Simulation summary

| compound | symmetry | method | result |
|---|---|---|---|
| Al1 Cl6 Mg1 Tl1 | P312 | DFT-HSE06 | computed direct band gap 5.628 eV; Voigt–Reuss–Hill shear modulus 9.25 GPa; isotropic Young's modulus in the Voigt–Reuss–Hill (VRH) scheme 24.19 GPa; elastic tensor component C11 46.50 GPa; elastic tensor component C12 19.23 GPa; elastic tensor component C13 12.23 GPa |
| Au1 Pd2 Sn1 | P3m1 | HSEsol+SOC | computed VBM–CBM gap 0.0 eV |
| ordered Cd0.5Hg0.5S | R3m | PET-MAD-S 1.6 (machine-learned potential) | min. optical phonon freq. at Γ (imag. as negative) 18.72 cm⁻¹ |
| Al2 Cu1 Ni1 | R3m | DFT-r2SCAN | N(E) within ~0.2 eV of EF 0.415 states/eV per atom; mean magnitude of the group velocity on the Fermi surface 5.294 10⁵ m/s |